Calculated properties

La₂Ir₂Pt₄Zn (C2/m, No. 12) / vdW-DF-cx (remark: doubtful: it includes the strain energy of another functional's geometry) / formation enthalpy -0.61 eV per atom
Rh₈Pt (I4/mmm, No. 139) / r2SCAN+SOC (remark: doubtful: it includes the strain energy of another functional's geometry) / formation enthalpy -0.01 eV per atom
ordered W₀.₅Mo₀.₅AlN₂ (P3m1, No. 156) / DFT-LDA (remark: doubtful: it includes the strain energy of another functional's geometry) / formation enthalpy -1.02 eV per atom
Ba₃AlO (Pm-3m, No. 221) / PBEsol+D3 / formation enthalpy -1.12 eV per atom
PdAu₂Sn₄ (C2/m, No. 12) / PET-OMat-S (machine-learned potential) / formation enthalpy -0.28 eV per atom
GaAl₂In₂BP₆ (Cm, No. 8) / r2SCAN meta-GGA / formation enthalpy -0.39 eV per atom
BaCoSi₂ (Pmmn, No. 59) / SevenNet-0 (machine-learned potential) / formation enthalpy -0.52 eV per atom
RuNiSi (Pnma, No. 62) / r2SCAN-L (remark: doubtful: it includes the strain energy of another functional's geometry) / formation enthalpy -0.46 eV per atom
La₃RhNi₂Sn₃ (P-62m, No. 189) / DFT (PBEsol) / formation enthalpy -0.74 eV per atom
HfSe₄ (P4/mcc, No. 124) / HSE06 hybrid DFT / formation enthalpy -0.85 eV per atom
ordered AgSnSi₀.₅Ge₀.₅Se₄ (C2, No. 5) / MACE-MPA-0 (machine-learned potential) / formation enthalpy -0.29 eV per atom
Ca₃HfTi₂Ir₃Ga₃ (Imm2, No. 44) / TM (remark: doubtful: it includes the strain energy of another functional's geometry) / formation enthalpy -0.41 eV per atom